Calculated properties

Calculations on the F-F pair (F off-centre on a vacant Mo site) in Mo (Im-3m) (108-site supercell) with RPBE on rescaled r2SCAN geometries (remark: the same calculation in r2SCAN missed its lab check on indium's pairs in Cu and Ag; may include binding to the vacancy beside F; the two sharing one site, which wasn't tried, may be lower; the interaction reaches far, so further shells and periodic images may matter) yield a binding energy (of the most stable configuration found, positive if they attract) of 1.967 eV.
With DFT (r2SCAN), we obtain for W on In's site near the interface of amorphous HfO2 on amorphous In3GaZn2O8 (0.7 Å into the amorphous In3GaZn2O8 from interface 2, at a site bonded to 6 O) (remark: one site in one model; shallow levels aren't counted; includes a wider rearrangement of the stack) a stable charge across the gap of amorphous In3GaZn2O8 of 3 e.
Calculations on the reaction Co(tmeda)Cl* + Al(C2H5)3Cl* → Co(tmeda)(C2H5)Cl* + Al(C2H5)2Cl* on Al/Co-terminated CoAl(110) (tmeda: tetramethylethylenediamine) with r2SCAN+rVV10//rev-vdW-DF2 (remark: this method puts whole depositions too far uphill; the energy of spin polarization is rev-vdW-DF2's; the program warned about an electronic state; the slab's lower magnetic state isn't used) yield a reaction energy (each species adsorbed separately) of 0.44 eV.
With PBEsol on r2SCAN geometries, we obtain for Sn_i in amorphous Si2N2O (Fermi level at mid-gap) (remark: not checked against measurements; a learned potential made the glass; no lower charge was tried; the guest binds to a flaw of the glass in some cells) a most stable charge state of 0.00 e.
With ωB97M-V//ωB97X-D3(BJ), we obtain for the gas-phase oxidative addition RhCl3 + HF → RhHCl3F (remark: this method missed its lab check on activation energies; a ground state's spin is unsure; part of the path wasn't followed, so the barrier may be higher) an activation enthalpy at 298 K (from separated reactants, triplet path) of 186.1 kJ/mol.
Calculations on the adsorbed product of the step O-H* + GaMe3 → O-GaMe2* + CH4 on hydroxylated rutile SnO2(110) (OH_t 4.7 nm⁻², OH_br 4.7 nm⁻²) (coverage 0.78 per nm²) with r2SCAN on r2SCAN+rVV10 geometries (remark: the product may have lower forms) yield a shift of the vacuum level by the adsorbate (relative to the adsorbate-free surface) of -0.08 eV.
Calculations on diffusion of the pair of substitutional S and a vacancy on Sc sites along the Σ5 (310)[001] symmetric tilt grain boundary in L12 Al3Sc with DFT (PBEsol) (remark: not checked against measurements; a lower path may exist) yield a migration barrier (along [001]) of 2.30 eV.
With ωB97M-V//ωB97X-D3(BJ), we obtain for the gas-phase dissociative electron attachment e⁻ + Zr(NCO)(NMe2)3 → Zr(NCO)(NMe2)2 + NMe2⁻ (remark: not checked against measurements) a thermochemical threshold energy at 0 K of 3.39 eV.
Calculations on a Si dangling bond (three C back bonds) near the interface of SiO2 with the polar faces of 4H-SiC (0.8 Å into the 4H-SiC from interface 1, the Si face, (0001), of 4H-SiC against SiO2, total charge 0, reaction: Si• + H2S → Si-SH + H) with RPBE (remark: one path at one site in one model; more than one step, with one saddle converged; not checked against measurements) yield an energy of the transition state relative to the neutral dangling bond alone and H2S in the gas of 3.28 eV.
With DFT (r2SCAN), we obtain for silicon nitride (No. 159) (α-Si3N4-type structure, in shear on (0001) along [11-20], other stresses relaxed) (remark: the indices depend on the axes' setting, which may be turned 180° about c from the usual one) a true shear stress (at 1.4% shear strain) of 1.91 GPa, a true shear stress (at 3.5% shear strain) of 4.78 GPa, a true shear stress (at 7% shear strain) of 9.55 GPa, a true shear stress (at 10.5% shear strain) of 14.3 GPa, a true shear stress (at 14% shear strain) of 19.1 GPa and a true shear stress (at 17.5% shear strain) of 23.9 GPa.
With r2SCAN ΔSCF on r2SCAN+rVV10 geometries, we obtain for a C atom (in C2H5O; bonded to 2 H, O and C) of reacted EtOH (split into C2H5O (on Hf) and H (on O)) on clean amorphous HfO2 (coverage 0.84 per nm²) (remark: its lab check passed, but had no case like this; one small patch, and a learned potential made the glass; other products may be lower) a core-level C 1s binding energy (from the vacuum level of the adsorbate-free surface, calibrated to one measured line) of 291.64 eV.
Calculations on an O atom (bonded to 1 In, 1 Ga and 2 Zn; 3.07 Å from the defect) at an O vacancy (charge +2; the missing O was bonded to 2 In and 1 Zn; nearest metals In at 2.3 Å, In at 2.5 Å, Zn at 2.8 Å, Ga at 2.9 Å and Ga at 3.0 Å) in amorphous multicomponent oxide with In, Ga and Zn cations in a mole ratio of 2:1:3 with DFT (r2SCAN) (remark: not checked against measurements; a learned potential made the glass; without the cell's charged background, about 0.2 eV higher per unit of positive charge; with the core hole its sign may differ) yield an initial-state O 1s binding-energy shift (relative to its element's mean in the defect-free film) of 0.77 eV and an initial-state O 1s binding-energy shift (relative to the same atom without the defect) of 0.20 eV.
With LC-ωPBE-D3(BJ)/SMD//B3LYP-D4, we obtain for the aqueous cleavage of the Si-H bond of SiF3-H by acid hydrolysis with H3O⁺ (3 further explicit waters, etchant at 1 mol/L, associative path) (remark: this method missed its lab check; probably too high, as the hydronium must stay beside the bond) a Gibbs energy of the reactant complex relative to the separated reactants (25 °C) of 38.9 kJ/mol, a Gibbs energy of the first transition state relative to the separated reactants (2 Si-O bonds form and H transfer, 25 °C) of 90.6 kJ/mol, a Gibbs energy of the intermediate relative to the separated reactants (adduct, 25 °C) of 64.5 kJ/mol, a Gibbs energy of the second transition state relative to the separated reactants (Si-H breaks and H transfer, 25 °C) of 105.9 kJ/mol and a Gibbs energy of the product complex relative to the separated reactants (25 °C) of -35.7 kJ/mol.
Calculations on the reaction Si-O + HBr → Si-Br + H-O of one molecule with one Si-O bond in fluorosilicate glass (SiOF) with 7% F (modelled as Si36F8O68) (at one 1.63 Å bond picked for a low product, with the attacked Si bonded to 4 O, and the leaving O to 2 Si at an angle of 128° to the bond) with r2SCAN+rVV10 (remark: this method missed its lab check on reaction energies; the glass is a bond-switching model) yield a free energy of reaction (each gas at 1 bar, 25 °C) of 0.38 eV, a free energy of reaction (each gas at 1 bar, 400 °C) of 0.94 eV and a free energy of reaction (each gas at 1 bar, 900 °C) of 1.65 eV.
Calculations on an O atom (bonded to 3 In; 2.62 Å from the defect) at an O vacancy holding one H (charge -1; as H on metal; the missing O was bonded to 3 In and 1 Zn; nearest metals In at 1.8 Å, In at 2.2 Å, Zn at 2.2 Å, In at 2.3 Å and Zn at 3.7 Å) in amorphous multicomponent oxide with In, Ga and Zn cations in a mole ratio of 2:1:2 with LAK on r2SCAN geometries (remark: such values missed their lab check; a learned potential made the glass; it may ionize in a larger cell; metals trap two of the electrons, and in HSE06 such forms are almost never as stable as charge +1) yield a quadrupole coupling C_Q of ¹⁷O of 3.34 MHz.
Calculations on Ru(acac)2(CO)2 adsorbed on Al-terminated RuAl(100) (acac: acetylacetonate) with optB88-vdW//rev-vdW-DF2 (remark: the same calculation in rev-vdW-DF2 missed its lab check on binding energies) yield a harmonic free energy of adsorption at 10 Pa (200 °C) of -3.28 eV, a harmonic free energy of adsorption at 10 Pa (300 °C) of -2.94 eV and a harmonic free energy of adsorption at 10 Pa (400 °C) of -2.60 eV.
Calculations on Ta diffusing by the vacancy mechanism in palladium silicide (No. 189) (on Pd's site, paired with a vacancy of Pd) with optB86b-vdW on r2SCAN geometries (remark: not checked against measurements) yield a solute-vacancy binding energy (positive if they attract) of 0.17 eV.
Calculations on the removal of one surface atom as SiF3(g) on Si(111) bearing one H per top Si atom, following adsorption of 5.2 HF per nm² (1.15 nm² cell) with RPBE//r2SCAN+rVV10 (remark: not checked against measurements; a rebuilt layer, which a real surface needn't reach; an upper bound) yield a removal energy (at the easiest site found, with any ligands taken from the surface) of 2.37 eV.
Calculations on an ordered monolayer of the phosphonic acid C4H11O3P (R-PO(OH)2 → RPO3H* + ½ H2, R = butyl) on Ti(0001) (clean surface) with BEEF-vdW on rev-vdW-DF2 geometries (remark: not checked against measurements; r2SCAN+rVV10's magnetism here may be an artefact; a small difference, which magnifies errors; at one density or more, without spin, though the layer may be magnetic; at one density or more, a packing that reacted further is lower, so the layer may not last) yield a reaction energy per added molecule (on going from 3.37 to 3.85 per nm², negative if favourable) of -2.9 eV.
Calculations on Ga on Al's site next to S on N's site in wurtzite AlN (P63mc) (charge 0, spin 1/2, about Cs symmetry, nucleus: Ga with 3 N at 1.96 to 1.97 Å, 1 S at 2.36 Å and 1 Al at 2.63 Å, part of the defect and with the most spin) with PBEsol on HSE06 geometries (remark: the isotropic part lacks core polarization) yield an isotropic ⁶⁹Ga hyperfine coupling a of 1301 MHz and an axial ⁶⁹Ga hyperfine coupling b (A∥ = a + 2b) of 60.5 MHz.
Calculations on a Zn atom (with a share of the trapped electrons; neighbours O at 2.00, 2.18 and 2.19 Å; nearest metal Ga at 2.52 Å; 1.5 Å from the defect) at an O vacancy (charge 0; the missing O was bonded to 2 Ga and 1 Zn; nearest metals Zn at 1.5 Å, Ga at 1.9 Å, Ga at 2.4 Å, Zn at 3.2 Å and Zn at 3.4 Å) in amorphous Ga-Zn oxide (Ga:Zn = 1:2) with HSE06 ΔSCF on r2SCAN geometries (remark: not checked against measurements; a learned potential made the glass) yield a core-level Zn 2p binding-energy shift (relative to its element's mean in the defect-free film) of 0.49 eV.
Calculations on the Al–La complex (Al_Zr–La_Zr) in ordered Hf0.5Zr0.5O2 (No. 7) (polar orthorhombic phase, Hf and Zr in alternate (001) planes, charge -1, spin 1/2, about C1 symmetry, nucleus: Al with 4 O at 1.82 to 1.87 Å, part of the defect, 2.82 Å from the atom with the most spin) with r2SCAN on HSE06 geometries (remark: this charge is never the stable one) yield a quadrupole coupling eQVzz/h of ²⁷Al of -8.68 MHz and a net spin on the atom (in its Voronoi cell) of -0.005 electrons.
With HSE06 + transition-state theory with a kT/h prefactor, we obtain for a near-interface Ga dangling bond backed by three As, Al2O3 on In0.5Ga0.5As(110) (0.8 Å into the In0.5Ga0.5As from interface 2, the lower (110) face of In0.5Ga0.5As against Al2O3, total charge 0, reaction: Ga-H → bare Ga + H in a nearby bond) (remark: one path at one site in one model; the bonds that change differ from those named; the products have a lower arrangement; not checked against measurements) a log10 of the zero-point-corrected reverse rate per second (at 125 °C) of 7.5 and a log10 of the zero-point-corrected reverse rate per second (at 400 °C) of 9.9.
Calculations on F replacing As (F_As) in luzonite Ga0.75Al0.25As (No. 215) (an ordered alloy, with the pure elements as reservoirs) with r2SCAN with HSE06 band edges (remark: not checked against measurements) yield a formation energy with Fermi level in mid gap of -1.24 eV and a most stable charge with Fermi level in mid gap of 0.00 e.